{"formula": "B19 MoRh", "case": "uniaxially strained by +1.2% along [010]", "xc": "DFT-PBEsol", "frequency of the lowest Γ-point optical mode (negative values denote imaginary frequencies) [cm-1]": 79.61}
{"formula": "TeAsCl", "sg": "P63mc", "xc": "rVV10", "frequency of the lowest Γ-point optical mode (negative values denote imaginary frequencies) [cm-1]": 27.06}
{"formula": "Mn2GeS4", "sg": "I-42m", "xc": "SevenNet-l3i5 (machine-learned potential)", "remark": "doubtful: it relaxed to a cell whose proportions differ from the given one's by over 8%", "frequency of the lowest Γ-point optical mode (negative values denote imaginary frequencies) [cm-1]": 89.11}
{"formula": "TiWCN", "sg": "No. 38", "xc": "DFT-PBEsol", "frequency of the lowest Γ-point optical mode (negative values denote imaginary frequencies) [cm-1]": 172.6}
{"formula": "AgIr7", "sg": "No. 123", "xc": "GFN1-xTB (tight binding)", "frequency of the lowest Γ-point optical mode (negative values denote imaginary frequencies) [cm-1]": 32.22}
{"formula": "Au3Cu5", "sg": "No. 65", "case": "biaxially strained by -2.4% in the (001) plane", "xc": "MACE-MPA-0 (machine-learned potential)", "frequency of the lowest Γ-point optical mode (negative values denote imaginary frequencies) [cm-1]": 47.33}
{"formula": "LaAgSi", "sg": "No. 109", "case": "biaxially strained by +2.4% in the (001) plane", "xc": "DFT-r2SCAN", "frequency of the lowest Γ-point optical mode (negative values denote imaginary frequencies) [cm-1]": 65.75}
{"formula": "ZrPtPdAu", "sg": "No. 47", "xc": "DFT-HSE06", "remark": "doubtful: it relaxed to a cell whose proportions differ from the given one's by over 8%", "frequency of the lowest Γ-point optical mode (negative values denote imaginary frequencies) [cm-1]": 73.43}
{"formula": "Ca2Rh2Zn", "sg": "No. 71", "xc": "DFT-r2SCAN", "frequency of the lowest Γ-point optical mode (negative values denote imaginary frequencies) [cm-1]": 89.65}
{"formula": "BaMgSnSe4", "sg": "No. 125", "xc": "DFT-r2SCAN", "frequency of the lowest Γ-point optical mode (negative values denote imaginary frequencies) [cm-1]": 36.99, "average electronic part of the relative permittivity": 4.842, "polarization-averaged long-wavelength refractive index": 2.200, "optical anisotropy Δn (n_e − n_o)": 0.047}
{"formula": "Sr2SbSnAs", "sg": "P21/m", "xc": "DFT-PBEsol", "frequency of the lowest Γ-point optical mode (negative values denote imaginary frequencies) [cm-1]": 39.64}
{"formula": "full-Heusler MnCo2Al", "case": "biaxially strained by -0.8% in the (001) plane", "xc": "DFT-HSE06", "remark": "doubtful", "frequency of the lowest Γ-point optical mode (negative values denote imaginary frequencies) [cm-1]": 176.6}
{"formula": "ordered Ge0.25Sn0.75Te0.75Se0.25", "sg": "No. 38", "xc": "PET-OMAD-S (machine-learned potential)", "frequency of the lowest Γ-point optical mode (negative values denote imaginary frequencies) [cm-1]": 34.79}
{"formula": "Ag3LuBr6", "sg": "No. 146", "xc": "DFT-PBEsol", "frequency of the lowest Γ-point optical mode (negative values denote imaginary frequencies) [cm-1]": 29.44, "average electronic part of the relative permittivity": 5.017, "polarization-averaged long-wavelength refractive index": 2.240, "optical anisotropy Δn (n_e − n_o)": 0.005}
{"formula": "MnFeNiGa", "sg": "No. 216", "case": "under 5 GPa pressure", "xc": "DFT-PBEsol", "frequency of the lowest Γ-point optical mode (negative values denote imaginary frequencies) [cm-1]": 223.1}
{"formula": "Sr4Br3Cl5", "sg": "Pm", "case": "+5.4% shear strain between [100] and [010]", "xc": "DFT-r2SCAN", "frequency of the lowest Γ-point optical mode (negative values denote imaginary frequencies) [cm-1]": 30.51, "average electronic part of the relative permittivity": 2.761, "polarization-averaged long-wavelength refractive index": 1.662}
{"formula": "MoRu", "sg": "No. 51", "xc": "MACE-MPA-0 (machine-learned potential)", "frequency of the lowest Γ-point optical mode (negative values denote imaginary frequencies) [cm-1]": 95.27}
{"formula": "wolframite-type NiMoO4", "case": "uniaxially strained by +1.2% along [100]", "xc": "DFT-PBEsol", "remark": "not the ground state", "frequency of the lowest Γ-point optical mode (negative values denote imaginary frequencies) [cm-1]": 112.5}
{"formula": "MgAgAl4", "sg": "No. 12", "xc": "EAM (force field)", "frequency of the lowest Γ-point optical mode (negative values denote imaginary frequencies) [cm-1]": 75.62}
{"formula": "TaW3", "sg": "No. 10", "xc": "EAM (force field)", "frequency of the lowest Γ-point optical mode (negative values denote imaginary frequencies) [cm-1]": 105.4}
{"formula": "Cd2Mg3ZnO6", "sg": "P1", "xc": "DFT-PBEsol", "frequency of the lowest Γ-point optical mode (negative values denote imaginary frequencies) [cm-1]": 73.85}
{"formula": "ordered W0.75Mo0.25S0.75Se1.25", "sg": "No. 156", "case": "biaxially strained by +2% in the (0001) plane", "xc": "r²SCAN+D3(BJ)", "frequency of the lowest Γ-point optical mode (negative values denote imaginary frequencies) [cm-1]": 16.17}
{"formula": "Ni8Ga", "sg": "I4/mmm", "xc": "DFT-PBEsol", "frequency of the lowest Γ-point optical mode (negative values denote imaginary frequencies) [cm-1]": 167.3}
{"formula": "In3BSbPAs2", "sg": "Cm", "xc": "DFT-PBEsol", "frequency of the lowest Γ-point optical mode (negative values denote imaginary frequencies) [cm-1]": 27.13}